Compound	Space group	Case	Method	Remark	A_iso(²⁹Si) [MHz]	²⁹Si dipolar hyperfine coupling T (A∥ = a_iso + 2T) [MHz]
3C-silicon carbide	F-43m, cubic	Fe_Si, 3C polytype, charge +2, spin 1, about Td symmetry, nucleus: Si with 4 C at 1.88 to 1.89 Å, 4.37 Å from the atom with the most spin, mean of 6 alike	PBEsol on HSE06 geometries	may be spin-contaminated; the isotropic part lacks core polarization	-0.22	-0.18
c-silicon	-	Al_Si–Au_Si pair, charge 0, spin 1, about C3v symmetry, nucleus: Si with 3 Si at 2.34 to 2.37 Å and 1 Al at 2.43 Å, 4.05 Å from the atom with the most spin, mean of 3 alike	PBEsol on HSE06 geometries	the ground state is unsure; the isotropic part lacks core polarization	-7.57	-2.56